Calculated properties

- CoPd in P-3m1, (10-10) face, 9.1 Å film: WC density of electronic states g(E) within roughly 0.2 eV on either side of the Fermi level 1.346 states/eV per atom, spin polarization ratio near the Fermi energy -58.38 %, maximum local spin moment 1.949 μ_B
- CaY2Au3 in P4/mmm: optB88-vdW density of electronic states g(E) within roughly 0.2 eV on either side of the Fermi level 0.684 states/eV per atom